First-principles data

When the band of the bend of OH bonded to Si (mixed with the Si-O stretch of OH bonded to Si; motion of the slab's own bonds; 2 modes per cell) at the reacting site before the step O-H* + SiMe3(NEt2) → O-SiMe2(NEt2)* + CH4 on α-cristobalite SiO2(101) with 4.9 single silanols per nm² (1.6 nm² cell) is calculated with r2SCAN+rVV10 (remark: such values missed their lab check in r2SCAN+rVV10), the intensity-weighted mean harmonic frequency is 982 cm⁻¹.